Calculated properties

Crystal, Case, Theory, Remark, Result
isolated neutral Co–Ag diatomic system, "most stable electronic state found, E = 0 for the dissociated atoms", scalar-relativistic ωB97M-V, not checked against measurements, interatomic potential at 0.7 Å 577.4 eV; interatomic potential at 0.8 Å 339.3 eV; interatomic potential at 0.9 Å 209.6 eV; interatomic potential at 1 Å 133.3 eV; interatomic potential at 1.1 Å 85.71 eV; interatomic potential at 1.2 Å 55.29 eV
isolated neutral As–Mo diatomic system, "most stable electronic state found, E = 0 for the dissociated atoms", scalar-relativistic PBE0, not checked against measurements, interatomic potential at 0.7 Å 644.1 eV; interatomic potential at 0.8 Å 392.4 eV; interatomic potential at 0.9 Å 249.0 eV; interatomic potential at 1 Å 160.5 eV; interatomic potential at 1.1 Å 104.0 eV; interatomic potential at 1.2 Å 67.84 eV
isolated neutral O–Ta diatomic system, "most stable electronic state found, E = 0 for the dissociated atoms", scalar-relativistic Hartree-Fock, "not checked against measurements; lacks spin-orbit coupling, which matters here", interatomic potential at 0.8 Å 146.1 eV; interatomic potential at 0.9 Å 82.40 eV; interatomic potential at 1 Å 46.26 eV; interatomic potential at 1.1 Å 25.08 eV; interatomic potential at 1.2 Å 12.28 eV; interatomic potential at 1.3 Å 4.398 eV
an isolated pair of neutral La and Bi atoms, "lowest electronic state found, relative to the separate atoms", scalar-relativistic CCSD(T), "not checked against measurements; lacks spin-orbit coupling, which matters here", interatomic potential at 1.2 Å 179.7 eV; interatomic potential at 1.3 Å 124.4 eV; interatomic potential at 1.4 Å 87.16 eV; interatomic potential at 1.5 Å 61.37 eV; interatomic potential at 1.6 Å 43.01 eV; interatomic potential at 1.8 Å 20.63 eV
an isolated pair of neutral Tc and I atoms, "lowest electronic state found, relative to the separate atoms", scalar-relativistic CCSD(T), not checked against measurements, interatomic potential at 0.8 Å 646.4 eV; interatomic potential at 0.9 Å 411.4 eV; interatomic potential at 1 Å 269.4 eV; interatomic potential at 1.1 Å 178.5 eV; interatomic potential at 1.2 Å 118.2 eV; interatomic potential at 1.3 Å 78.77 eV
isolated neutral Na–Ru diatomic system, "most stable electronic state found, E = 0 for the dissociated atoms", scalar-relativistic LDA, not checked against measurements, interatomic potential at 1.8 Å 1.549 eV; interatomic potential at 2 Å -0.114 eV; interatomic potential at 2.2 Å -1.033 eV; interatomic potential at 2.4 Å -1.475 eV
isolated neutral K–Mo diatomic system, "most stable electronic state found, E = 0 for the dissociated atoms", scalar-relativistic PBE0, not checked against measurements, interatomic potential at 0.25 Å 8523.5 eV; interatomic potential at 0.3 Å 5637.9 eV; interatomic potential at 0.35 Å 3919.7 eV; interatomic potential at 0.4 Å 2714.7 eV; interatomic potential at 0.45 Å 1940.6 eV; interatomic potential at 0.5 Å 1432.0 eV
isolated neutral Ne–Ni diatomic system, "most stable electronic state found, E = 0 for the dissociated atoms", scalar-relativistic PBE0, not checked against measurements, interatomic potential at 0.45 Å 744.6 eV; interatomic potential at 0.5 Å 535.8 eV; interatomic potential at 0.6 Å 297.4 eV; interatomic potential at 0.7 Å 177.3 eV; interatomic potential at 0.8 Å 109.4 eV; interatomic potential at 0.9 Å 67.31 eV
isolated neutral H–Hg diatomic system, "most stable electronic state found, E = 0 for the dissociated atoms", scalar-relativistic Hartree-Fock, not checked against measurements, interatomic potential at 0.3 Å 538.4 eV; interatomic potential at 0.35 Å 372.9 eV; interatomic potential at 0.4 Å 264.9 eV; interatomic potential at 0.45 Å 191.4 eV; interatomic potential at 0.5 Å 140.3 eV; interatomic potential at 0.6 Å 78.30 eV
an isolated pair of neutral Cl and Ni atoms, "lowest electronic state found, relative to the separate atoms", scalar-relativistic CCSD(T), not checked against measurements, interatomic potential at 0.2 Å 9028.3 eV; interatomic potential at 0.25 Å 5637.2 eV; interatomic potential at 0.3 Å 3667.9 eV; interatomic potential at 0.35 Å 2454.7 eV; interatomic potential at 0.4 Å 1702.9 eV; interatomic potential at 0.45 Å 1225.7 eV
isolated neutral Mg–Se diatomic system, "most stable electronic state found, E = 0 for the dissociated atoms", scalar-relativistic LDA, not checked against measurements, interatomic potential at 0.2 Å 7804.0 eV; interatomic potential at 0.25 Å 4902.9 eV; interatomic potential at 0.3 Å 3207.5 eV; interatomic potential at 0.35 Å 2172.2 eV; interatomic potential at 0.4 Å 1522.6 eV; interatomic potential at 0.45 Å 1104.0 eV
an isolated pair of neutral Pd and Cs atoms, "lowest electronic state found, relative to the separate atoms", scalar-relativistic LDA, not checked against measurements, interatomic potential at 1.4 Å 42.02 eV; interatomic potential at 1.5 Å 25.84 eV; interatomic potential at 1.6 Å 15.34 eV; interatomic potential at 1.8 Å 4.129 eV; interatomic potential at 2 Å -0.377 eV; interatomic potential at 2.2 Å -1.985 eV
isolated neutral K–Te diatomic system, "most stable electronic state found, E = 0 for the dissociated atoms", scalar-relativistic r2SCAN, not checked against measurements, interatomic potential at 0.25 Å 10199.3 eV; interatomic potential at 0.3 Å 6715.2 eV; interatomic potential at 0.35 Å 4530.8 eV; interatomic potential at 0.4 Å 3185.5 eV; interatomic potential at 0.45 Å 2319.1 eV; interatomic potential at 0.5 Å 1741.0 eV
isolated neutral S–Kr diatomic system, "most stable electronic state found, E = 0 for the dissociated atoms", scalar-relativistic ωB97M-V, not checked against measurements, interatomic potential at 3 Å 0.089 eV; interatomic potential at 3.25 Å 0.011 eV
an isolated pair of neutral Te and Bi atoms, "lowest electronic state found, relative to the separate atoms", scalar-relativistic LDA, not checked against measurements, interatomic potential at 0.9 Å 595.9 eV; interatomic potential at 1 Å 378.1 eV; interatomic potential at 1.1 Å 242.3 eV
isolated neutral Al–Ti diatomic system, "most stable electronic state found, E = 0 for the dissociated atoms", scalar-relativistic MP2, "not checked against measurements; less sure, as one determinant describes the pair poorly", interatomic potential at 0.8 Å 164.5 eV; interatomic potential at 1.1 Å 45.94 eV
isolated neutral Kr–Sr diatomic system, "most stable electronic state found, E = 0 for the dissociated atoms", scalar-relativistic Hartree-Fock, not checked against measurements, interatomic potential at 3.5 Å 0.311 eV; interatomic potential at 3.75 Å 0.218 eV; interatomic potential at 4 Å 0.151 eV
an isolated pair of neutral Ca and Ru atoms, "lowest electronic state found, relative to the separate atoms", scalar-relativistic CCSD(T), not checked against measurements, interatomic potential at 0.7 Å 525.8 eV; interatomic potential at 0.8 Å 305.3 eV; interatomic potential at 0.9 Å 180.2 eV; interatomic potential at 1 Å 109.3 eV; interatomic potential at 1.1 Å 67.46 eV; interatomic potential at 1.2 Å 41.59 eV
isolated neutral S–Ru diatomic system, "most stable electronic state found, E = 0 for the dissociated atoms", scalar-relativistic LDA, not checked against measurements, interatomic potential at 2 Å -5.668 eV
an isolated pair of neutral Mg and V atoms, "lowest electronic state found, relative to the separate atoms", scalar-relativistic Hartree-Fock, not checked against measurements, interatomic potential at 1 Å 67.20 eV; interatomic potential at 1.1 Å 44.16 eV; interatomic potential at 1.2 Å 29.66 eV; interatomic potential at 1.3 Å 20.64 eV; interatomic potential at 1.4 Å 14.96 eV; interatomic potential at 1.5 Å 11.20 eV
isolated neutral Mg–Ag diatomic system, "most stable electronic state found, E = 0 for the dissociated atoms", scalar-relativistic PBE0, not checked against measurements, interatomic potential at 1.8 Å 2.664 eV; interatomic potential at 2 Å 0.635 eV; interatomic potential at 2.2 Å -0.298 eV; interatomic potential at 2.4 Å -0.678 eV
isolated neutral Be–Mn diatomic system, "most stable electronic state found, E = 0 for the dissociated atoms", scalar-relativistic Hartree-Fock, not checked against measurements, interatomic potential at 0.35 Å 622.2 eV; interatomic potential at 0.4 Å 443.7 eV; interatomic potential at 0.45 Å 327.9 eV; interatomic potential at 0.5 Å 248.7 eV; interatomic potential at 0.6 Å 146.8 eV; interatomic potential at 0.7 Å 87.14 eV
isolated neutral Ge–Cs diatomic system, "most stable electronic state found, E = 0 for the dissociated atoms", scalar-relativistic MP2, not checked against measurements, interatomic potential at 2.2 Å 2.041 eV; interatomic potential at 2.4 Å 0.710 eV; interatomic potential at 2.6 Å -0.491 eV; interatomic potential at 2.8 Å -1.158 eV
isolated neutral Zn–As diatomic system, "most stable electronic state found, E = 0 for the dissociated atoms", scalar-relativistic ωB97M-V, not checked against measurements, interatomic potential at 0.6 Å 868.1 eV; interatomic potential at 0.7 Å 507.5 eV; interatomic potential at 0.8 Å 296.8 eV; interatomic potential at 0.9 Å 171.9 eV; interatomic potential at 1 Å 103.1 eV; interatomic potential at 1.1 Å 64.14 eV